Simulation summary

Calculations on the etch step (*O)3SiH + H2O(g) → (*O)3Si(OH) + H2(g) (H2O replacing H) on α-cristobalite SiO2(101) with 4.9 single silanols per nm² (1.63 nm² cell) with rev-vdW-DF2//r2SCAN+rVV10 (remark: not checked against measurements) yield an adsorption energy before reaction (negative if bound) of -0.67 eV, a reaction energy (from the separated reactants to the separated products) of -1.08 eV, a reaction energy (from the separated reactants to the adsorbed products, before desorption) of -1.15 eV and a desorption energy of the gaseous product of 0.07 eV. Calculations on the reaction H2(g) + Cl* → H* + HCl(g) (exchange with a surface group; the two bonds swap partners) at a surface Si atom that is rebonded to a step on Cl-covered Si(001)-2×1 with rebonded SB steps (4.73 nm² cell) with HSE06-D3(BJ)//r2SCAN+rVV10 (remark: not checked against measurements) yield an adsorption energy before reaction (negative if bound) of -0.11 eV, a reaction energy (from the separated reactants to the separated products) of 0.73 eV and a reaction energy (from the separated reactants to the adsorbed products, before desorption) of 0.77 eV.